[MACE-MPA-0 (machine-learned potential)] Ta2Cr3C2N3 (space group P3m1): elastic constant C44 = 78.22 GPa, polycrystalline Poisson's ratio ν (Hill average) = 0.312, aggregate compressional wave velocity VP = 6.231 km s⁻¹, S-wave velocity of the polycrystalline material = 3.257 km s⁻¹, Debye temperature ΘD from the average sound velocity = 511.3 K
[MACE-MPA-0 (machine-learned potential)] Y2MnRu2 (space group Immm): lowest zone-center optical phonon frequency (negative if imaginary) = 79.99 1/cm
[AM05] SrSi6 (space group P4/mmm): density of states within about 0.2 eV of the Fermi energy = 0.543 states/eV per atom
[SCC-DFTB+LJ (tight binding)] C18H12N4 (space group P-1), at 0.5 GPa (remark: doubtful): effective mass of electrons = 4.98 m_e
[mBEEF] Na2UO3 (space group C2/m) (remark: doubtful: the cell isn't fully relaxed): atomic volume = 14 A^3/atom
[SevenNet-0 (machine-learned potential)] TiNi3Ge2 (space group P63/mmc): elastic constant C44 = 19.38 GPa, polycrystalline Poisson's ratio ν (Hill average) = 0.425, aggregate compressional wave velocity VP = 4.996 km s⁻¹, S-wave velocity of the polycrystalline material = 1.799 km s⁻¹, Debye temperature ΘD from the average sound velocity = 259.2 K
[DFT-PBEsol] V3Cr5 (space group P4/mmm): E_form = -0.1 eV atom⁻¹
[DFT-PBEsol] AlSiSb (space group P3m1): atomic volume = 26 A^3/atom